PET-OMAD-S (machine-learned potential) run on γ-Ge3N4 (space group Fd-3m), +2% uniaxial strain along [110] finished: ΔE vs. the undeformed cell = 4.815 meV atom⁻¹, applied uniaxial stress (σ > 0 for tension) = 7.755 GPa
PBEsol run on GeSiN2O (space group Cc), under uniaxial strain of +1% in the [010] direction finished: electron effective mass = 0.42 m₀